Computed values

1. Am4O3Br4 in Pmm2: r2SCAN+rVV10 volume 22.3 Å³ per atom